With DFT-HSE06, we obtain for the nickel interstitial (Ni_{i}) in C (Fd-3m) (electrically neutral) (remark: from a small supercell, whose images affect the defect strongly; rough, as an atom is too loosely held to be harmonic) a k_stretch(Ni–C) for the 3 nearest C atoms of 26.4 eV/Å² and a Ni–C stretching force constant for the 4th to 6th nearest C atoms of 23.4 eV/Å².